Computed values

[r2SCAN+D3(BJ)-ATM+SOC] B2 C2 Sr1 (P4/mbm) (remark: doubtful: it includes the strain energy of another functional's geometry): heat of formation = -0.4 eV atom⁻¹
[HISS] Pt1 Ru1 Sc1 Sn1 (100) (I-4m2), slab thickness = 8.6 Å: average DOS within approximately ±0.2 eV of the Fermi level = 0.314 states/eV per atom
[BLYP] Pd1 Rh2 (100) (I4/mmm), slab thickness = 5.4 Å: work function φ = 4.5 eV
[r2SCAN] Al1 Ni1 Pd1 Rh1 (110) (F-43m), slab thickness = 6.3 Å: magnetic moment per atom = 0.3 Bohr magnetons per atom